First-principles data

According to r²SCAN, NiTa2H2 (space group I4cm) has an average volume per atom of 10.1 Å3/atom.